First-principles data

compound, space group, case, method, remark, result
GeSi2C2Sn, Cm, -, PBE, -, "near-Fermi-level density of states (DOS, window half-width ≈ 0.4 eV) 0.177 states/eV per atom"
CaCl2, -, "(001) film, about 10 Å thick, with Sr for the outermost Ca", LDA, -, CBM depth below vacuum 1.1 eV
Hf2Sn2S3TeSe4, Pm, -, r2SCAN+D3(BJ), -, mass per unit volume 6.081 g/cm3; ⟨dNN⟩ 2.608 angstrom; cell length a 6.658 angstrom; length of lattice vector b 3.716 angstrom; c-axis lattice parameter 12.52 angstrom; lattice parameter β (conventional cell) 90.10 deg
CaN₂, -, "film, in (100) orientation,, thickness ~9 Å, Sr replacing the outermost Ca atoms", PBE, -, "near-Fermi-level density of states (DOS, window half-width ≈ 0.2 eV) 0.625 states/eV per atom"
cubic Be₄CuZn, F4̄3m, -, PBEsol, -, "near-Fermi-level density of states (DOS, window half-width ≈ 0.4 eV) 0.158 states/eV per atom"
monoclinic In₃GaTe₂Se₂, C2, -, r²SCAN, -, hole effective mass (harmonic mean over directions) 0.390 mₑ
trigonal Mg₃Cd₃SeTe₅, P3m1, "substitutional gallium on the magnesium site (site 2 of 3), substitution level 1/9", r²SCAN, doubtful, net spin magnetic moment per cell 0.333 μ_B; largest local spin magnetic moment μ_spin 0.084 μ_B
orthorhombic PtNiSi₂, Pmc2₁, "substitutional palladium on the nickel site, substitution level 1/8", PBE, -, ΔE_sub 0.1 eV
SnGe2SeTe2, P3m1, "neutral Sn vacancy, 24-atom cell", LDA, -, average outward displacement of the defect's nearest neighbors 0.065 angstrom; maximum displacement of a host atom from its unrelaxed position 0.246 angstrom
SnGeS4, I41/a, "sheet, 3 layers", rev-vdW-DF2, -, computed E_gap 0.9 eV
B2 FeRh, Pm-3m, "(110) surface, 12.8 Å film", PBEsol, -, "near-Fermi-level density of states (DOS, window half-width ≈ 0.2 eV) 0.921 states/eV per atom; electron spin polarization in an energy window around EF -70.38 %; largest local spin magnetic moment μ_spin 3.242 μ_B"
monoclinic WRu₃O₈, P2/m, -, PBE, -, "near-Fermi-level density of states (DOS, window half-width ≈ 0.4 eV) 0.633 states/eV per atom"
L11 NiCu(101̄0) surface, -, 5.7 Å thick, r²SCAN, doubtful, net magnetization 0.3 μB per atom
monoclinic HfSnSiGeO₈, Cm, -, r²SCAN, -, electron effective mass 0.42 mₑ
hcp Cu(0001) surface, -, 6.2 Å thick, PBEsol, doubtful, "near-Fermi-level density of states (DOS, window half-width ≈ 0.2 eV) 0.359 states/eV per atom"
monoclinic HfZrGe₂O₈, C2, "neutral hafnium on the germanium site (site 2 of 2), 24-atom supercell, elemental reference states", r²SCAN, doubtful, formation enthalpy -5.4 eV